SmRh (111) on tantalum pentoxide (100); r²SCAN+rVV10 (remark: this method failed a lab check: work of separation); work per unit area to separate the interface into two free surfaces 1.53 J/m²